First-principles data

At the r2SCAN level, CCr in Fm-3m (spin-restricted) shows an E_f of 0.28 eV/atom.
According to r2SCAN, O5Sr3Zr in Immm has an E_f of -3.21 eV/atom.
At the r2SCAN+rVV10 level, C3O6Rh in R-3 (spin-restricted) shows an E_f of -1.07 eV/atom.
At the r2SCAN level, Li3Ni2Sc in P3 shows an E_f of -0.16 eV/atom.
In experiments on O8P2Zn3 (phase not stated), the formation enthalpy is -2892 kJ/mol (298 K). At the r2SCAN level, O8P2Zn3 in Fdd2 shows an E_f of -2.12 eV/atom.
According to r2SCAN+rVV10, HfS4Sr in P4_2/mmc has an E_f of -1.58 eV/atom.
According to r2SCAN, AgCo2Zr in P3 has an E_f of -0.14 eV/atom.
At the r2SCANh level, CaHfS3 in Pnma shows an E_f of -2.08 eV/atom.
According to r2SCAN, La3N4Zr in P6_3/mmc has an E_f of -1.48 eV/atom.
According to r2SCAN, Be4N2Se in Fd-3m has an E_f of -1.00 eV/atom.
According to r2SCAN, IrMoNiSi2 in P2_1/m has an E_f of -0.53 eV/atom.
At the r2SCAN+rVV10 level, BiSbSe4 in C2/m shows an E_f of -0.27 eV/atom.
According to r2SCAN, BaHfN2 in P4/nmm has an E_f of -1.57 eV/atom.
In the lab, InSb (cubic, F-43m) shows a formation enthalpy of -30.5 kJ/mol (298 K). At the r2SCAN+rVV10 level, InSb in R-3m shows an E_f of -0.10 eV/atom.
According to r2SCAN, CaP in P63/mmc has an E_f of -1.26 eV/atom.
According to HSE06, Mn2Na4O10RhSc3 in P3m1 has an E_f of -2.42 eV/atom.
According to r2SCAN+rVV10, Fe2PdSe3 in Cmme has an E_f of -0.32 eV/atom.
At the r2SCAN+U level, O6TiV2 in C2/m shows an E_f of -2.73 eV/atom.
At the r2SCAN level, Ir7Mn in Fm-3m shows an E_f of -0.14 eV/atom.
At the r2SCAN level, Cu2GeO5 in P1 shows an E_f of -1.02 eV/atom.
At the r2SCAN level, Al4Ge5Pt in Pmma shows an E_f of -0.29 eV/atom.
According to r2SCAN+U, Mo2O3 in R-3c has an E_f of -1.84 eV/atom.
At the r2SCAN level, Ba3Sb2P4 in P21/c shows an E_f of -0.91 eV/atom.
According to HSE06, Ac2F4HfNi2Sb2 in P-3m1 has an E_f of -2.55 eV/atom.